DFT results

compound & space group & functional & result \\
\hline
monoclinic In2FeTe4 & No. 8 & DFT-r2SCAN & shear modulus 13 GPa \\
CaCrMoO4 & Pmmn & r2SCAN+U & shear modulus 55 GPa; Young's modulus 144 GPa \\